DFT results

Formula  Symmetry  System  Functional  Volume [Å³ per atom]
Cd₃HgZn₂Te₆  Cm, monoclinic  (100) plane strained biaxially by +2%  PBEsol  32.4
Sr₂SF₂  I4/mmm, tetragonal  -  r2SCAN+D4  19.3
TiRu2Ge  Fm-3m  -  optB88-vdW  14.1
VPd₂Ag  P4/mmm, tetragonal  -  r²SCAN  15.0